Cs2ThI6 (space group Fm-3m, no. 225) by r²SCAN with spin–orbit coupling -> valence-band spin splitting 0.00 meV, valence-band spin-splitting constant 0.00 eV Å, conduction-band spin splitting 0.00 meV, coefficient α of the linear-in-k spin splitting in the conduction band 0.00 eV Å
RbScGeCl6 (space group P312, no. 149) by r²SCAN with spin–orbit coupling -> valence-band spin splitting 22 meV, conduction-band spin splitting 8 meV
Nb2Te4O13 (space group P-1, no. 2) by r²SCAN with spin–orbit coupling -> valence-band spin splitting 0.00 meV, valence-band spin-splitting constant 0.00 eV Å, conduction-band spin splitting 0.00 meV, coefficient α of the linear-in-k spin splitting in the conduction band 0.00 eV Å
ZnSnP4O12 (space group C2/c, no. 15) by r²SCAN with spin–orbit coupling -> valence-band spin splitting 0.00 meV, valence-band spin-splitting constant 0.00 eV Å, conduction-band spin splitting 0.00 meV, coefficient α of the linear-in-k spin splitting in the conduction band 0.00 eV Å
CaGa2O4 (space group Ama2) by r²SCAN with spin–orbit coupling -> valence-band spin splitting 0.00 meV, conduction-band spin splitting 0.00 meV
C5H8ClN3 (space group C2/m) by r²SCAN with spin–orbit coupling -> valence-band spin splitting 0.00 meV, valence-band spin-splitting constant 0.00 eV Å, conduction-band spin splitting 0.00 meV, coefficient α of the linear-in-k spin splitting in the conduction band 0.00 eV Å
TlSrSeBr (space group R3m, no. 160) by r²SCAN with spin–orbit coupling -> valence-band spin splitting 27 meV, valence-band spin-splitting constant 0.32 eV Å, conduction-band spin splitting 0.00 meV, coefficient α of the linear-in-k spin splitting in the conduction band 0.17 eV Å
C13H11ClN2O7 (space group P-1, no. 2) by r²SCAN with spin–orbit coupling -> valence-band spin splitting 0.00 meV, valence-band spin-splitting constant 0.00 eV Å, conduction-band spin splitting 0.00 meV, coefficient α of the linear-in-k spin splitting in the conduction band 0.00 eV Å
CaMgIn4S8 (space group R3m, no. 160) by r²SCAN with spin–orbit coupling -> valence-band spin splitting 0.00 meV, conduction-band spin splitting 0.00 meV
Li2LaIrH8 (space group P-3, no. 147) by r²SCAN with spin–orbit coupling -> valence-band spin splitting 0.00 meV, valence-band spin-splitting constant 0.00 eV Å, conduction-band spin splitting 0.00 meV, coefficient α of the linear-in-k spin splitting in the conduction band 0.00 eV Å
NaLi5Cl6 (space group C2/m, no. 12) by r²SCAN with spin–orbit coupling -> valence-band spin splitting 0.00 meV, valence-band spin-splitting constant 0.00 eV Å, conduction-band spin splitting 0.00 meV, coefficient α of the linear-in-k spin splitting in the conduction band 0.00 eV Å
Zn2InGaO5 (space group P63/mmc) by r²SCAN with spin–orbit coupling -> valence-band spin splitting 0.00 meV, valence-band spin-splitting constant 0.00 eV Å, conduction-band spin splitting 0.00 meV, coefficient α of the linear-in-k spin splitting in the conduction band 0.00 eV Å
CaSbS2Br (space group C2/m, no. 12) by r²SCAN with spin–orbit coupling -> valence-band spin splitting 0.00 meV, valence-band spin-splitting constant 0.00 eV Å, conduction-band spin splitting 0.00 meV, coefficient α of the linear-in-k spin splitting in the conduction band 0.00 eV Å
C16H22O2 (space group P-1) by r²SCAN with spin–orbit coupling -> valence-band spin splitting 0.00 meV, valence-band spin-splitting constant 0.00 eV Å, conduction-band spin splitting 0.00 meV, coefficient α of the linear-in-k spin splitting in the conduction band 0.00 eV Å
C10H18N8NiO2 (space group P-1) by r²SCAN with spin–orbit coupling -> valence-band spin splitting 0.00 meV, valence-band spin-splitting constant 0.00 eV Å, conduction-band spin splitting 0.00 meV, coefficient α of the linear-in-k spin splitting in the conduction band 0.00 eV Å
KTlMg2F6 (space group P4/mmm, no. 123) by r²SCAN with spin–orbit coupling -> valence-band spin splitting 0.00 meV, valence-band spin-splitting constant 0.00 eV Å, conduction-band spin splitting 0.00 meV, coefficient α of the linear-in-k spin splitting in the conduction band 0.00 eV Å
Ag4HgGe2S7 (space group Cc, no. 9) by r²SCAN with spin–orbit coupling -> valence-band spin splitting 6 meV, conduction-band spin splitting 0.00 meV
KHfSe2F (space group P2_1/m, no. 11) by r²SCAN with spin–orbit coupling -> valence-band spin splitting 0.00 meV, valence-band spin-splitting constant 0.00 eV Å, conduction-band spin splitting 0.00 meV, coefficient α of the linear-in-k spin splitting in the conduction band 0.00 eV Å
Rb2TiCl4F2 (space group C2/m, no. 12) by r²SCAN with spin–orbit coupling -> valence-band spin splitting 0.00 meV, valence-band spin-splitting constant 0.00 eV Å, conduction-band spin splitting 0.00 meV, coefficient α of the linear-in-k spin splitting in the conduction band 0.00 eV Å
Bi2N2Se3 (space group P-1) by r²SCAN with spin–orbit coupling -> valence-band spin splitting 0.00 meV, valence-band spin-splitting constant 0.00 eV Å, conduction-band spin splitting 0.00 meV, coefficient α of the linear-in-k spin splitting in the conduction band 0.00 eV Å
ScNbO4 (space group I41/a) by r²SCAN with spin–orbit coupling -> valence-band spin splitting 0.00 meV, valence-band spin-splitting constant 0.00 eV Å, conduction-band spin splitting 0.00 meV, coefficient α of the linear-in-k spin splitting in the conduction band 0.00 eV Å
CdGe(PO4)2 (space group C2/m, no. 12) by r²SCAN with spin–orbit coupling -> valence-band spin splitting 0.00 meV, valence-band spin-splitting constant 0.00 eV Å, conduction-band spin splitting 0.00 meV, coefficient α of the linear-in-k spin splitting in the conduction band 0.00 eV Å
BaSrBiInO6 (space group F-43m, no. 216) by r²SCAN with spin–orbit coupling -> valence-band spin splitting 0.00 meV, conduction-band spin splitting 0.00 meV
Li2UMo2O10 (space group P-1, no. 2) by r²SCAN with spin–orbit coupling -> valence-band spin splitting 0.00 meV, valence-band spin-splitting constant 0.00 eV Å, conduction-band spin splitting 0.00 meV, coefficient α of the linear-in-k spin splitting in the conduction band 0.00 eV Å